First-principles data

a free-standing (001) film of 3 cation layers cut from polar orthorhombic (Pca21) Hf0.5Zr0.5O2, polar axis c, Hf and Zr in alternate planes, 1×2 cell, with 1 × (O²⁻ added on the positive face and O²⁻ taken off on the negative face) per 53 Å² cell / r²SCAN+rVV10 (remark: not checked against measurements; it may have no barrier to the lower form; only metastable) / mean nearest-neighbor cation–anion distance in cation layer 1 from the polarization's positive face: 2.045 angstrom / mean nearest-neighbor cation–anion distance in cation layer 2 from the polarization's positive face: 2.127 angstrom / mean nearest-neighbor cation–anion distance in cation layer 3 from the polarization's positive face: 2.074 angstrom
a free-standing (110) film of 8 cation layers cut from polar orthorhombic (Pca21) ZrO2, polar axis c, with 3 × (O replaced by 2 F) on each face per 37 Å² cell / r²SCAN+rVV10 (remark: not checked against measurements; it may have no barrier to the lower form; only metastable) / average bond length d_avg in cation layer 1 from the surface (mean of both sides of the slab): 2.061 angstrom / average bond length d_avg in cation layer 2 from the surface (mean of both sides of the slab): 2.147 angstrom / average bond length d_avg in cation layer 3 from the surface (mean of both sides of the slab): 2.149 angstrom / average bond length d_avg in cation layer 4 from the surface (mean of both sides of the slab): 2.137 angstrom
a free-standing (0001) film of 6 cation layers cut from wurtzite (P63mc) GaN, 2×2 cell, with 4 × (NH2⁻ added on the positive face and H⁺ added on the negative face) per 35 Å² cell / r²SCAN+rVV10 (remark: not checked against measurements) / mean nearest-neighbor cation–anion distance in cation layer 1 from the polarization's positive face: 1.942 angstrom / mean nearest-neighbor cation–anion distance in cation layer 2 from the polarization's positive face: 1.950 angstrom / mean nearest-neighbor cation–anion distance in cation layer 3 from the polarization's positive face: 1.950 angstrom / mean nearest-neighbor cation–anion distance in cation layer 4 from the polarization's positive face: 1.950 angstrom / mean nearest-neighbor cation–anion distance in cation layer 5 from the polarization's positive face: 1.952 angstrom / mean nearest-neighbor cation–anion distance in cation layer 6 from the polarization's positive face: 1.939 angstrom
unsupported 7-cation-layer HfO2 (112) slab cleaved from the tetragonal P42/nmc phase, indexing cell: 3.6 × 3.6 × 5.2 Å, adsorbates: none / r²SCAN+rVV10 (remark: not checked against measurements) / average bond length d_avg in cation layer 1 from the surface (mean of both sides of the slab): 2.064 angstrom / average bond length d_avg in cation layer 2 from the surface (mean of both sides of the slab): 2.083 angstrom / average bond length d_avg in cation layer 3 from the surface (mean of both sides of the slab): 2.125 angstrom / average bond length d_avg in cation layer 4 from the surface (mean of both sides of the slab): 2.119 angstrom
6-cation-layer rutile (P42/mnm) TiO2(100) slab in vacuum, 2×2 lateral cell, per face 1 × 3 O taken out and 1 × 2 N put in their place, per 54 Å² cell / r²SCAN+rVV10 (remark: not checked against measurements) / bond length averaged over cation layer 1 counting inward from the surface with the higher vacuum level E_vac: 1.867 angstrom / bond length averaged over cation layer 2 counting inward from the surface with the higher vacuum level E_vac: 1.933 angstrom / bond length averaged over cation layer 3 counting inward from the surface with the higher vacuum level E_vac: 1.949 angstrom / bond length averaged over cation layer 4 counting inward from the surface with the higher vacuum level E_vac: 1.942 angstrom / bond length averaged over cation layer 5 counting inward from the surface with the higher vacuum level E_vac: 1.936 angstrom / bond length averaged over cation layer 6 counting inward from the surface with the higher vacuum level E_vac: 1.865 angstrom